formula  system  method  remark  EB(Zr 3d5/2) (adsorbate-free surface E_vac = 0, calibrated to one experimental line) [eV]
ZrO2(-111) (monoclinic, clean surface)  surface Zr atom (bonded to 6 O and H; 1.4 Å below the adsorbate-free surface's top heavy atom) beside intact adsorbed SiH2(NHtBu)2, areal coverage of 0.75 per square nanometer  HSE06 ΔSCF on r2SCAN+rVV10 geometries  its lab check passed, but had no case like this; its calibration, in a metal, may not carry over; less sure for a transition metal in a compound  186.77